At the PW6B95-D3(BJ)//ωB97X-D3(BJ) level, the gas-phase ligand-exchange reaction TiH3Br + SiH4 → TiH4 + SiH3Br (remark: not checked against measurements) shows a ΔH_rxn at 298 K of 130.6 kJ mol⁻¹.
According to ωB97M-V//ωB97X-D3(BJ), the gas-phase oxidative addition IrCp + H2O → IrHCp(OH) (remark: this method missed its lab check on transition metals' reaction enthalpies; strong spin-orbit coupling is left out) has a ΔH_rxn at 298 K of -264.3 kJ mol⁻¹, a Gibbs free energy change for the reaction at 100 °C and 1 bar of -198.2 kJ mol⁻¹, a Gibbs free energy change for the reaction at 200 °C and 1 bar of -180.5 kJ mol⁻¹, a Gibbs free energy change for the reaction at 300 °C and 1 bar of -163.0 kJ mol⁻¹ and a Gibbs free energy change for the reaction at 400 °C and 1 bar of -145.6 kJ mol⁻¹.
At the ωB97M-V//ωB97X-D3(BJ) level, the gas-phase ligand-exchange reaction HfHF3 + AlH3 → HfH2F2 + AlH2F (remark: not checked against measurements) shows a ΔH_rxn at 298 K of 41.1 kJ mol⁻¹, a Gibbs free energy change for the reaction at 100 °C and 1 bar of 35.6 kJ mol⁻¹, a Gibbs free energy change for the reaction at 200 °C and 1 bar of 34.1 kJ mol⁻¹, a Gibbs free energy change for the reaction at 300 °C and 1 bar of 32.6 kJ mol⁻¹ and a Gibbs free energy change for the reaction at 400 °C and 1 bar of 31.1 kJ mol⁻¹.
According to r2SCAN-D4//ωB97X-D3(BJ), the gas-phase protolysis Al(CH3CH(CH3)O)(CH3)(NH2) + NH3 → Al(CH3CH(CH3)O)(NH2)2 + CH4 has a ΔH_rxn at 298 K of -85.3 kJ mol⁻¹.
At the PBE0-D3(BJ)//ωB97X-D3(BJ) level, the gas-phase ligand-exchange reaction RuCl4 + SiH2I2 → RuCl3I + SiH2ClI (remark: not checked against measurements; a ground state's spin is unsure) shows a ΔH_rxn at 298 K of -50.9 kJ mol⁻¹.
According to PBE0-D3(BJ)//ωB97X-D3(BJ), the gas-phase protolysis TaH2(NH2)Cp2 + NH3 → TaH(NH2)2Cp2 + H2 (remark: the same calculation in ωB97M-V missed its lab check on transition metals' reaction enthalpies) has a ΔH_rxn at 298 K of 23.8 kJ mol⁻¹.
At the r2SCAN-D4//ωB97X-D3(BJ) level, the gas-phase reaction W(CH3)5Cl + HCl → W(CH3)4Cl2 + CH4 (remark: the same calculation in ωB97M-V missed its lab check on transition metals' reaction enthalpies) shows a ΔH_rxn at 298 K of -141.5 kJ mol⁻¹.
At the PBE0-D3(BJ)//ωB97X-D3(BJ) level, the gas-phase ligand-exchange reaction PtHF5 + SiH4 → PtH2F4 + SiH3F (remark: not checked against measurements; a species has a lower, rearranged form; strong spin-orbit coupling is left out) shows a ΔH_rxn at 298 K of -554.5 kJ mol⁻¹.
According to PW6B95-D3(BJ)//ωB97X-D3(BJ), the gas-phase reaction B(CH3)(OCH3)2 + CH3OH → B(OCH3)3 + CH4 has a ΔH_rxn at 298 K of -126.6 kJ mol⁻¹.
According to PW6B95-D3(BJ)//ωB97X-D3(BJ), the gas-phase protolysis Ni(tmeda)Cl2 + (CH3)2NNH2 → Ni(CH3N(CH3)NH)(tmeda)Cl + HCl (tmeda: tetramethylethylenediamine) (remark: the same calculation in ωB97M-V missed its lab check on transition metals' reaction enthalpies; a ground state's spin is unsure) has a ΔH_rxn at 298 K of 129.4 kJ mol⁻¹.
According to PW6B95-D3(BJ)//ωB97X-D3(BJ), the gas-phase silylation NbBr5 + Si2Cl6 → Nb(SiCl3)Br4 + SiBrCl3 (remark: not checked against measurements; an atom bridges the metal and another atom in the product) has a ΔH_rxn at 298 K of 5.7 kJ mol⁻¹.
At the ωB97M-V//ωB97X-D3(BJ) level, the gas-phase reaction WOCl2I2 + HI → WOClI3 + HCl (remark: this method missed its lab check on transition metals' reaction enthalpies) shows a ΔH_rxn at 298 K of 12.3 kJ mol⁻¹, a Gibbs free energy change for the reaction at 100 °C and 1 bar of 11.4 kJ mol⁻¹, a Gibbs free energy change for the reaction at 200 °C and 1 bar of 11.6 kJ mol⁻¹, a Gibbs free energy change for the reaction at 300 °C and 1 bar of 11.8 kJ mol⁻¹ and a Gibbs free energy change for the reaction at 400 °C and 1 bar of 12.0 kJ mol⁻¹.
According to r2SCAN-D4//ωB97X-D3(BJ), the gas-phase ligand-exchange reaction MoH2Cl2 + BH3 → MoH3Cl + BH2Cl (remark: not checked against measurements) has a ΔH_rxn at 298 K of 52.3 kJ mol⁻¹.
According to CCSD(T)//ωB97X-D3(BJ), the gas-phase protolysis WCl5 + PH3 → W(PH2)Cl4 + HCl (remark: the same calculation in ωB97M-V missed its lab check on transition metals' reaction enthalpies; strong spin-orbit coupling is left out) has a ΔH_rxn at 298 K of 26.2 kJ mol⁻¹.
According to r2SCAN-D4//ωB97X-D3(BJ), the gas-phase reaction Al(CH3CH(CH3)O)(CH3)2 + Si(OH)2(OSiH3)2 → Al(OSi(OH)(OSiH3)2)(CH3)2 + CH3CH(CH3)OH (second reactant: a molecular model of a geminal silanol; surface modeled: silica) (remark: not checked against measurements; the pair has a much lower bound form, so the molecule may stay on the site instead; the new group bends back onto the metal, which a surface may not allow) has a ΔH_rxn at 298 K of -39.7 kJ mol⁻¹.
According to PBE0-D3(BJ)//ωB97X-D3(BJ), the gas-phase protolysis SiH2I2 + CH3C(O)OH → SiHI2OC(CH3)(O) + H2 has a ΔH_rxn at 298 K of -64.9 kJ mol⁻¹.
At the PW6B95-D3(BJ)//ωB97X-D3(BJ) level, the gas-phase reaction Zr(N(CH3)2)4 + C6H5OH → Zr(OC6H5)(N(CH3)2)3 + HN(CH3)2 (second reactant: a molecular model of a phenolic hydroxyl; surface modeled: an oxidised carbon mask, or a resist) (remark: not checked against measurements) shows a ΔH_rxn at 298 K of -82.1 kJ mol⁻¹.
According to PW6B95-D3(BJ)//ωB97X-D3(BJ), the gas-phase protolysis TaH3Cp2 + N2H4 → TaH2(NH2NH)Cp2 + H2 (remark: the same calculation in ωB97M-V missed its lab check on transition metals' reaction enthalpies) has a ΔH_rxn at 298 K of 11.8 kJ mol⁻¹.
At the PBE0-D3(BJ)//ωB97X-D3(BJ) level, the gas-phase formation of Ru(SiCl3)F4 and HF from RuF5 and SiHCl3 by silylation (remark: not checked against measurements; a species has a lower, rearranged form) shows a ΔH_rxn at 298 K of -150.1 kJ mol⁻¹.
At the r2SCAN-D4//ωB97X-D3(BJ) level, the abstraction reaction GeH4 + O → GeH3 + OH in the gas phase shows a ΔH_rxn at 298 K of -88.3 kJ mol⁻¹.
According to CCSD(T)//ωB97X-D3(BJ), the gas-phase abstraction TiI4 + GeH3 → TiI3 + GeH3I (remark: the same calculation in ωB97M-V missed its lab check on transition metals' reaction enthalpies) has a ΔH_rxn at 298 K of -36.4 kJ mol⁻¹.
According to PBE0-D3(BJ)//ωB97X-D3(BJ), the gas-phase silylation Ti(CH3)2Cp2 + SiH4 → Ti(SiH3)(CH3)Cp2 + CH4 (remark: not checked against measurements) has a ΔH_rxn at 298 K of -73.6 kJ mol⁻¹.
According to ωB97M-V//ωB97X-D3(BJ), the gas-phase reaction RhH2Cl + H2 → RhH3 + HCl (remark: this method missed its lab check on transition metals' reaction enthalpies) has a ΔH_rxn at 298 K of 24.8 kJ mol⁻¹, a Gibbs free energy change for the reaction at 100 °C and 1 bar of 21.2 kJ mol⁻¹, a Gibbs free energy change for the reaction at 200 °C and 1 bar of 20.5 kJ mol⁻¹, a Gibbs free energy change for the reaction at 300 °C and 1 bar of 20.0 kJ mol⁻¹ and a Gibbs free energy change for the reaction at 400 °C and 1 bar of 19.7 kJ mol⁻¹.
At the r2SCAN-D4//ωB97X-D3(BJ) level, the gas-phase ligand-exchange reaction TiH3F + SiH4 → TiH4 + SiH3F (remark: not checked against measurements) shows a ΔH_rxn at 298 K of 132.7 kJ mol⁻¹.